Crystal  Case  Theory  Remark  Initial-state oxygen 1s core-electron binding energy minus its mean value in the film without defects [eV]  O 1s binding energy shift without final-state effects, relative to the same atom in the absence of the defect [eV]
a-InGaZnO4 (cooling rate 3 K/ps)  O atom (neighbours Zn at 1.95 Å (which has 3 O), Zn at 1.95 Å (4 O), Zn at 2.09 Å (5 O), In at 2.10 Å (5 O); 2.7 Å from the defect) at an O vacancy holding two H (charge 0; as two H on metals; the missing O was bonded to 1 In, 1 Ga and 1 Zn; nearest metals Zn at 2.1 Å, In at 2.1 Å, Zn at 2.7 Å, Ga at 3.0 Å and Ga at 3.1 Å)  DFT-r2SCAN  not checked against measurements; a learned potential made the glass; with the core hole its sign may differ  -0.42  -0.65
amorphous phase of In-Ga-Zn-O with 1:2:1 cation stoichiometry  O atom (bonded to 2 In and 1 Ga; 3.17 Å from the defect) at an O vacancy (charge 0; the missing O was bonded to 1 In, 2 Ga and 1 Zn; nearest metals Ga at 1.6 Å, In at 1.7 Å, Ga at 2.5 Å, Zn at 2.6 Å and In at 3.8 Å)  DFT-r2SCAN  not checked against measurements; a learned potential made the glass; with the core hole its sign may differ  -0.39  -0.06